Calculated properties

monoclinic HfO2 (P21/c, no. 14), W–Si complex (W_Hf–Si_Hf), μ_tot(q = 0) = 2 μB, μ_tot(q = -1) = 1 μB, q = -1 in a metastable atomic configuration | DD-r2SCAN + one-dimensional multiphonon theory with HSE06 coupling (remark: from an extrapolated curve; near or past the s-wave limit, so it only shows fast capture; such values missed their lab check badly, and real capture can be far faster) | direct multiphonon capture cross-section at 300 K (electron capture at charge 0): 1.3e-13 cm²
a bilayer of MoSiGeN4 (N-Ge-N-Mo-N-Si-N from the bottom) on MoSi2N4 in AbBcBbA CbBaBbC stacking, sites lettered from the bottom, anions in capitals, strained to a common lattice | optB86b-vdW (remark: not checked against measurements) | energy relative to AbBcBbA BaAcAaB stacking: 34.67 meV per unit cell | interlayer spacing between the facing atomic planes: 3.039 Å | electrostatic potential step (vacuum above minus below): 546.5 mV | interlayer shear mode of rigid layers: 10.1 cm-1 | interlayer breathing mode of rigid layers: 29.3 cm-1